DFT results

compound; space group; system; theory; remark; result
Cs2ThI6; P-3m1; (10-10) surface, 14.5 Å film; r2SCAN; -; electron affinity χ 2.36 eV
stannite Cu2HgSnSe4; I-42m; Pb-on-Sn substitution (PbSn), 1 out of 5; rMS-RPBEl; doubtful: it includes the strain energy of another functional's geometry; energy of substitution 0.52 eV
(110)-oriented Ti2InGa surface; P4/mmm; 4.1 Å thick film; PBEsol; -; surface energy 1.61 J/m2
Ba4ZnAl; P4/mmm; neutral Zn vacancy, 24-atom cell; PBEsol; -; DOS near EF (about ±0.4 eV) 1.043 states/eV per atom
(11-20)-oriented Ba2PtAl2 surface; R-3m; 8.6 Å thick film; r2SCAN; -; WF 2.53 eV
AgCu2; Fd-3m; Au-on-Ag substitution (AuAg), 1 out of 8; r²SCAN+SOC; -; DOS near EF (about ±0.4 eV) 0.299 states/eV per atom
(101)-oriented V3W2Al surface; P4/mmm; 11.7 Å thick film; HSE06; -; WF 3.68 eV
TaPd; P4/mmm; (110) surface, 9.8 Å film; LDA (VWN); doubtful: it includes the strain energy of another functional's geometry; surface energy 2.77 J/m2
LiFePb2O6; -; (010)-oriented slab, slab thickness of about 8 Å, surface indexed in the ordered cell; BEEF-vdW; not the ground state; WF 5.30 eV
Zr4N3; Cmmm; -; r2SCAN; -; DOS near EF (about ±0.4 eV) 0.383 states/eV per atom
W2Si; I4/mcm; Ga-on-Si substitution (GaSi), 1 out of 8; rSCAN; doubtful: it includes the strain energy of another functional's geometry; energy of substitution 1.16 eV
Bi2Sb2SeTe5; P2/m; -; HSE06+D3; -; calculated bandgap energy 0.47 eV